DFT results

Formula; Space group; Functional; Result
RuZnCuO4; Imma; r²SCAN+U; "O 2p electron count per atom (filled states) 5.1; VBM-referenced center of mass of the occupied O 2p partial DOS -4.71 eV"
GaK3Cs6Sb4; P63/mmc; r²SCAN+rVV10; "electron eff. mass (ab plane) 0.43 m_0; effective mass of electrons along the crystallographic c axis 3.5 m_0"